Calculated properties

compound & space group & system & functional & remark & result \\
\hline
monoclinic hafnium oxide & P2$_{1}$/c & substitutional technetium impurity at the hafnium site, charge +1, spin 1, about C1 symmetry, nucleus: O with 1 Tc at 2.13 Å, 3 Hf at 2.19 to 2.27 Å and 2 O at 2.42 to 2.44 Å, 2.13 Å from the atom with the most spin & HSE06 & - & spin-up minus spin-down p occupation in the atom's PAW sphere -0.017 electrons \\
gaseous Te(OH)(OiPr) & - & name: hydroxo(isopropoxo)tellurium & binary-encounter-Bethe (BEB) theory on G0W0 levels//ωB97X-D3(BJ) & this method missed its lab check & peak value of the total electron ionisation cross-section Q$_{ion}$ 17.6 Å² \\
low-cristobalite SiO$_2$(101) with 4.9 single silanol groups per square nanometre & - & reaction O-Ta(NMe2)4* + OH → O-Ta(NMe2)3(OH)* + NMe2 (ligand's substitution by a radical; following O-H* + Ta(NMe2)5 → O-Ta(NMe2)4* + HNMe2; the grafted Ta is bonded to one O of the surface), 1.63 nm² cell & r2SCAN+rVV10 & not checked against measurements; a lower path may exist; an electron probably moves on adsorption; the saddle may be that of another motion; the surface has already gained unpaired spins & E$_a$ from the adsorbed state 1.00 eV; ΔE‡_overall, largest rise from any state to a subsequent one, desorption step included 1.12 eV \\
ruthenium & P6$_3$/mmc, no. 194 & pair of substitutional copper (replacing ruthenium) and interstitial carbon atoms, 96-site supercell & r2SCAN & not checked against measurements; only an order of magnitude, with no vibrational entropy & equilibrium log₁₀[c$_{pair}$/(c$_1$ c$_2$)] in dilute solution at 100 °C (c$_1$ and c$_2$ for unpaired atoms, all concentrations per host atom) 3.7; equilibrium log₁₀[c$_{pair}$/(c$_1$ c$_2$)] in dilute solution at 400 °C (c$_1$ and c$_2$ for unpaired atoms, all concentrations per host atom) 2.5 \\
bare W(110) surface & - & band of the antisymmetric C-H stretch of CH3 bonded to C (2 modes per cell) at the reacting site after the step EtSH → SEt* + H* (EtSH dissociates at a bond to H), 1.1 nm² cell & r2SCAN+rVV10 & such values missed their lab check in r2SCAN+rVV10; the product may have lower forms & lowest harmonic normal-mode frequency within the band 3089 1/cm; harmonic frequency ω of the band's highest-frequency mode 3093 1/cm \\
4H-SiC & P63mc & interstitial C next to interstitial C, 4H polytype, charge +1, Cs symmetry, local vibrational mode: the highest of 4, shared by the defect's C and C & r2SCAN & - & proportion of the vibrational mode's kinetic energy carried by one atom of the defect's carbon pair 0.64; fractional contribution to the mode's kinetic energy from the defect's other carbon atom 0.24; proportion of the vibrational mode's kinetic energy localised on one carbon atom 1.39 Å from the defect's carbon 0.11; vibration angle from the c-axis for one of the two defect C atoms 37 degrees \\
clean rutile SnO$_2$(110) & - & ordered monolayer of the phosphonic acid C12H27O3P (R-PO(OH)2 → RPO3H* + H*, R = dodecyl, H* on a surface anion), 3.11 molecules per nm², 2 per cell & rev-vdW-DF2 & this kind of calculation missed its lab check; sensitive to the slab's thickness; such changes were mostly too negative; a proton has passed between the heads, so the equation gives their average form & vacuum level shift ΔE$_{vac}$ on coating, excluding band bending -1.35 eV \\
a shorted capacitor of wurtzite ZnO (0001) between O-ended IrO2(101) electrodes & - & 8 cation planes thick, rutile IrO2 strained to fit the film, abrupt single-domain model & PBEsol on r2SCAN+rVV10 geometries & not checked against measurements; sensitive to spin; a band edge is near the Fermi level in r2SCAN+rVV10, so carriers may spill into the film & out-of-plane E-field in the film (negative if depolarizing) -3.3 MV/cm \\